| Crystal | Space group | Method | Remark | ΔH_f [eV per atom] |
|---|---|---|---|---|
| CoAgSi2 | Pmc21 | DFT-r2SCAN | doubtful: it includes the strain energy of another functional's geometry | 0.00 |